Crystal; Symmetry; Case; Functional; Remark; Formation energy [eV per atom]; experimental value
Y16Sc3Al5O36; P1, #1; -; MACE-MPA-0+D3(BJ) (machine-learned potential); -; -3.62; -
Li2Ba2SbBi; P-6m2, #187; -; HSE; -; -1.05; -
YSc3O6; Pmn21, #31; -; LDA; doubtful: it includes the strain energy of another functional's geometry; -3.78; -
BiSb5SeTe8; Cm, #8; nanosheet, 1 ML; rVV10; -; -0.06; -
Nb6SeS3; Amm2, #38; -; MACE-MPA-0 (machine-learned potential); doubtful: it includes the strain energy of another functional's geometry; -0.74; -
Ir2Cu3Al5; C2/m; -; optPBE-vdW; doubtful: it includes the strain energy of another functional's geometry; -0.47; -
CoTeI; Pmmn; -; MACE-MPA-0 (machine-learned potential); doubtful: it includes the strain energy of another functional's geometry; -0.25; -
VNi5; Cmmm; -; r²SCAN+rVV10; -; -0.13; -
Ta3NbB4; Pm-3m, #221; -; LAK; doubtful: it includes the strain energy of another functional's geometry; -0.68; -
TaNbNi; Fmmm, #69; -; HSE; doubtful: it includes the strain energy of another functional's geometry; -0.17; -
PbCdSn2Te2Se2; Pmmm, #47; -; LDA; doubtful: it includes the strain energy of another functional's geometry; -0.32; -
CsRb3Cd2Sn2; Pm, #6; -; GGA-PBEsol; -; -0.20; -
HfZr3Ni2Ge2Si2; Cm; -; SevenNet-l3i5 (machine-learned potential); -; -0.88; -
MgSbAs; Cmc21, #36; -; SOGGA; doubtful: it includes the strain energy of another functional's geometry; -0.16; -
Ti3Ir; Immm, #71; -; LDA; doubtful: it includes the strain energy of another functional's geometry; -0.60; -
Hf2Ta3Nb2C7; R-3m; -; r²SCAN+rVV10; doubtful: it includes the strain energy of another functional's geometry; -0.88; -
PbSn5Se6; C2/m; -; GGA-PBEsol; -; -0.46; -
RbSc5Te4Se4; Cm, #8; -; SOGGA; doubtful: it includes the strain energy of another functional's geometry; -1.41; -
CaPb; P4/mmm; -; r²SCAN+SOC; doubtful: it includes the strain energy of another functional's geometry; -0.68; formation enthalpy = -28.6 kcal/mol, or -0.62 eV/atom (298 K)
Ru3RhAl4; P4/mmm; -; MACE-MPA-0 (machine-learned potential); -; -0.79; -
La2Au2Ga; P4/mbm, #127; -; r²SCAN+SOC; doubtful: it includes the strain energy of another functional's geometry; -0.82; -
SrPd2Al; P63/mmc, #194; -; r²SCAN; -; -0.78; -
HfMoSn3Se10; Cm, #8; nanosheet, 1 ML; r²SCAN+rVV10+SOC; doubtful: it includes the strain energy of another functional's geometry; -0.54; -
Ge2Mg2Se2STe; Cm, #8; -; HSE; -; -0.68; -